Calculated properties

compound & space group & system & theory & calculated bandgap energy [eV] \\
\hline
Bi$_{2}$Sb$_{2}$S$_{3}$Te$_{3}$ & Pm, #6 & ultrathin sheet, 2 layers thick & HSEsol+SOC & 0.24 \\